DFT results

* CSc$_{2}$Sn (No. 194): r2SCAN resistivity ρ at 300 K 35 μΩ-cm
* Pd$_{5}$PrZn$_{2}$ (No. 139): r2SCAN resistivity ρ at 300 K 17 μΩ-cm
* CrB-type PtTh: r2SCAN resistivity ρ at 300 K 15 μΩ-cm
* B1 scandium phosphide: PBEsol resistivity ρ at 300 K 12 μΩ-cm